DFT results

Task: estimate the HSE06 result for CuAlBr4 (space group I-4).
Answer: c33 16.39 GPa, c44 8.22 GPa, VRH Poisson's ratio 0.188, longitudinal wave speed cL in a polycrystal 1.962 km/s, isotropic aggregate VS 1.216 km/s and Debye characteristic temperature from elastic data 125.8 K

Task: estimate the MACE-MPA-0+D3(BJ) (machine-learned potential) result for rhombohedral HgIn4As4Se (space group #160).
Answer: volume 29.0 A^3/atom

Task: estimate the PBEsol result for monoclinic La2Hf2SiO9 (space group #12) (on the lattice of La2Ti2SiO9).
Answer: electron effective mass 1.13 m_e

Task: estimate the LDA (VWN) result for rhombohedral SbNiF6 (space group #148) (at 4.5 GPa).
Answer: magnetic moment 0.16 μB per atom